DFT results

| Formula | System | Theory | Remark | Thermochemical onset at 0 K [eV] |
|---|---|---|---|---|
| the gas-phase dissociative ionization e⁻ + SiF3(SMe) → SiF3 + SMe⁺ + 2 e⁻ | - | CCSD(T)//ωB97X-D3(BJ) | not checked against measurements | 13.24 |
| the gas-phase dissociative ionization e⁻ + GeH3(NEt2) → GeH3 + NEt2⁺ (rearranged) + 2 e⁻ | - | PBE0-D3(BJ)//ωB97X-D3(BJ) | not checked against measurements | 7.97 |
| gas-phase ion-pair formation e⁻ + CoCp(N2) → Co(N2)⁺ + Cp⁻ + e⁻ | - | ωB97M-V//ωB97X-D3(BJ) | not checked against measurements | 8.39 |
| dissociative electron capture by gaseous MnO(OH)₂ to give Mn(OH)₂ + O⁻ | - | PBE0-D3(BJ)//ωB97X-D3(BJ) | not checked against measurements; the double hybrid and the other functionals disagree | 1.62 |
| gas-phase dissociative electron attachment e⁻ + BMe(OH)2 → BMe(OH)⁻ + OH | - | CCSD(T)//ωB97X-D3(BJ) | not checked against measurements | 6.07 |
| gas-phase dissociative electron attachment e⁻ + PtMe3(OH) → PtMe3⁻ + OH | - | CCSD(T)//ωB97X-D3(BJ) | not checked against measurements | 1.09 |
| gas-phase dissociative electron attachment e⁻ + GaPhCl2 → GaCl2 + Ph⁻ | - | ωB97M-V//ωB97X-D3(BJ) | not checked against measurements | 2.55 |
| electron-induced heterolysis PH(OH) → PH⁺ + OH⁻ in the gas phase | - | CCSD(T)//ωB97X-D3(BJ) | not checked against measurements | 12.09 |
| the gas-phase dissociative electron attachment e⁻ + C4H2 → CHCCC⁻ + H | parent molecule: butadiyne | r²SCAN-D4//ωB97X-D3(BJ) | not checked against measurements | 2.03 |
| gas-phase ion-pair formation e⁻ + InCl2(OSiMe3) → InCl2⁻ + OSiMe3⁺ (rearranged) + e⁻ | - | B2GP-PLYP-D3(BJ)//ωB97X-D3(BJ) | not checked against measurements | 6.34 |
| electron-induced heterolytic dissociation YCl₃(C₂H₄) → YCl₃⁻ + C₂H₄⁺ in the gas phase | - | B2GP-PLYP-D3(BJ)//ωB97X-D3(BJ) | not checked against measurements | 9.62 |
| gas-phase dissociative electron attachment e⁻ + GaMe2(NCO) → GaMe(NCO)⁻ + CH3 | - | ωB97M-V//ωB97X-D3(BJ) | not checked against measurements | 1.25 |
| the gas-phase dissociative ionization e⁻ + Mo(NtBu)2Cl → Mo(NtBu)2 + Cl⁺ + 2 e⁻ | - | ωB97M-V//ωB97X-D3(BJ) | not checked against measurements; a ground state's spin is unsure | 17.75 |
| gas-phase reaction e + Mo(CO)₄(PH₃) → PH₃⁺ + Mo(CO)₄ + 2e | - | r²SCAN-D4//ωB97X-D3(BJ) | not checked against measurements | 11.00 |
| dissociative electron capture by gaseous MoH₂Cl to give MoHCl + H⁻ | - | ωB97M-V//ωB97X-D3(BJ) | not checked against measurements | 1.70 |
| gas-phase ion-pair formation e⁻ + SnMe2(vinyl) → SnMe(vinyl)⁺ + CH3⁻ + e⁻ | - | B2GP-PLYP-D3(BJ)//ωB97X-D3(BJ) | not checked against measurements | 9.23 |
| gas-phase dissociative ionization e⁻ + SbH2(iPr) → SbH2 + iPr⁺ + 2 e⁻ | - | ωB97M-V//ωB97X-D3(BJ) | not checked against measurements | 9.34 |
| Cl atom elimination from YHCl₂ upon gas-phase electron capture to leave the YHCl⁻ anion | - | CCSD(T)//ωB97X-D3(BJ) | not checked against measurements | 4.04 |
| the gas-phase dissociative ionization e⁻ + AuBr2 → AuBr⁺ + Br + 2 e⁻ | - | CCSD(T)//ωB97X-D3(BJ) | not checked against measurements | 11.86 |
| the gas-phase dissociative electron attachment e⁻ + MoOS2 → MoOS + S⁻ | - | B2GP-PLYP-D3(BJ)//ωB97X-D3(BJ) | not checked against measurements | 2.57 |
| gas-phase dissociative ionization e⁻ + PhCHO → Ph + HCO⁺ + 2 e⁻ | parent molecule: benzaldehyde | PBE0-D3(BJ)//ωB97X-D3(BJ) | - | 12.58 |
| TiBr + Br⁺ + 2e⁻ channel in the electron ionization of gas-phase TiBr₂ | - | r²SCAN-D4//ωB97X-D3(BJ) | not checked against measurements | 16.18 |
| gas-phase dissociative electron attachment e⁻ + ZrCpH → ZrCp⁻ + H | - | ωB97M-V//ωB97X-D3(BJ) | not checked against measurements; spin-contaminated | 2.61 |
| Br⁻ formation from gaseous SbHBr₂ by electron-induced ion-pair dissociation, leaving SbHBr⁺ | - | CCSD(T)//ωB97X-D3(BJ) | not checked against measurements | 7.70 |